Simulation summary

## ZrIn2CaO6 (R3, no. 146)
r2SCAN results
mean Bader charge on calcium atoms: 1.60 e
mean Bader charge on indium atoms: 1.94 e
mean Bader charge on zirconium atoms: 2.66 e
mean Bader charge on oxygen atoms: -1.36 e

## Cu2PuO10P2 (C2/m, no. 12)
r²SCAN+U results
mean Bader charge on copper atoms: 1.32 e
mean Bader charge on plutonium atoms: 2.85 e
mean Bader charge on phosphorus atoms: 3.89 e
mean Bader charge on oxygen atoms: -1.33 e

## CoFeScP2 (I-4m2, no. 119)
r2SCAN results
mean Bader charge on scandium atoms: 1.62 e
mean Bader charge on iron atoms: 0.08 e
mean Bader charge on cobalt atoms: -0.08 e
mean Bader charge on phosphorus atoms: -0.80 e

## GdRb2F6 (P-62m, no. 189)
r2SCAN results
mean Bader charge on rubidium atoms: 0.91 e
mean Bader charge on gadolinium atoms: 2.35 e
mean Bader charge on fluorine atoms: -0.70 e

## NiAg2Rb3Br9 (P-3m1, no. 164)
r²SCAN+U+rVV10 results
mean Bader charge on rubidium atoms: 0.87 e
mean Bader charge on silver atoms: 0.66 e
mean Bader charge on nickel atoms: 0.99 e
mean Bader charge on bromine atoms: -0.55 e

## Pt3Li2S4 (P21/c, no. 14)
r2SCAN results
mean Bader charge on lithium atoms: 0.89 e
mean Bader charge on platinum atoms: 0.13 e
mean Bader charge on sulfur atoms: -0.55 e

## Sn3Ni2Sr3 (C2/m, no. 12)
r2SCAN results
mean Bader charge on strontium atoms: 1.34 e
mean Bader charge on nickel atoms: -0.66 e
mean Bader charge on tin atoms: -0.90 e

## ZnAuLa4 (Pnma, no. 62)
r2SCAN results
mean Bader charge on lanthanum atoms: 0.92 e
mean Bader charge on gold atoms: -1.99 e
mean Bader charge on zinc atoms: -1.68 e

## C8H8CdN4S2 (C2/c)
r²SCAN+rVV10 results
mean Bader charge on cadmium atoms: 1.24 e
mean Bader charge on carbon atoms: 0.22 e
mean Bader charge on nitrogen atoms: -1.31 e
mean Bader charge on hydrogen atoms: 0.25 e
mean Bader charge on sulfur atoms: 0.13 e

## In2CdTe2Se2 (P1, no. 1)
r²SCAN+rVV10 results
mean Bader charge on cadmium atoms: 0.68 e
mean Bader charge on indium atoms: 0.97 e
mean Bader charge on tellurium atoms: -0.53 e
mean Bader charge on selenium atoms: -0.77 e

## Mn4MoNb (F-43m, no. 216)
r2SCAN results
mean Bader charge on niobium atoms: 0.80 e
mean Bader charge on molybdenum atoms: -0.11 e
mean Bader charge on manganese atoms: -0.17 e

## TlBeScS3 (Cmcm)
r2SCAN results
mean Bader charge on thallium atoms: 0.69 e
mean Bader charge on beryllium atoms: 1.67 e
mean Bader charge on scandium atoms: 1.87 e
mean Bader charge on sulfur atoms: -1.41 e